Computed values

When rhombohedral lanthanum oxide fluoride (R-3m, #166) is calculated with PBE0, the E<sub>g</sub> (PBE0) is 6.61 eV.

When orthorhombic CsRbSc<sub>2</sub>O<sub>4</sub> (Pmma, #51) is calculated with PBE0, the E<sub>g</sub> (PBE0) is 4.83 eV.

We ran PBE0 on rhombohedral ordered Sr<sub>0.25</sub>Ca<sub>0.75</sub>O (R-3m, #166) and found that its E<sub>g</sub> (PBE0) is 5.77 eV.

We ran PBE0 on hexagonal CdB<sub>2</sub>O<sub>4</sub> (cadmium metaborate) (P6<sub>3</sub>, #173) and found that its E<sub>g</sub> (PBE0) is 6.10 eV.